We ran r2SCAN on a freestanding 1.06-nm-thick (110)-oriented thin film of IrAl (Pm3̄m) (5-monolayer film, J ∥ [001], 300 K) (remark: not checked against measurements) and found that its conductance per unit width in the ballistic limit is 10.8 G₀/nm, its ballistic conductance per unit cross-sectional area is 0.791 ×10¹⁵ S/m², its specific ballistic conductance (G/A) divided by its bulk value is 2.45 and its σ/σ_bulk (same constant τ) is 2.26.